We ran r2SCAN meta-GGA on Fe migration along the Σ5 (210)[001] symmetric tilt grain boundary in fcc Cu (remark: this method missed its lab check) and found that its E(substitutional Fe) − E(most stable Fe state there) is 0.00 eV, its energy of the Fe–vacancy complex on Cu sites above the most stable Fe configuration there is 0.35 eV and its ΔE$_{int}$ for Fe (interstitial or interstitialcy, relative to the most stable Fe state there) is 0.18 eV.